Calculated properties

According to transition-state theory on optB88-vdW//r2SCAN+rVV10, the reaction O-H* + Hf(NMe2)4 → O-Hf(NMe2)3* + HNMe2 (Hf(NMe2)4 = tetrakis(dimethylamido)hafnium) on amorphous MoO₃ slab with a surface OH density of 4.1 per nm², modeling the native oxide on molybdenum (1.46 nm² cell, gas at 10 Pa) (remark: r2SCAN+rVV10 missed its lab check on sticking probabilities; an upper limit; no saddle was found; one patch of a glass that a learned potential made; the path was followed in a higher electronic state) has a log10 of the probability of reaction per gas-surface collision at 250 °C of 0.0.
According to ωB97M-V//ωB97X-D3(BJ), the gas-phase dissociative ionization e⁻ + CHF2CF2CH2F → CHF2CF2CHF⁺ + H + 2 e⁻ (parent molecule: 1,1,2,2,3-pentafluoropropane) has a 0 K thermochemical limit for the reaction of 13.37 eV.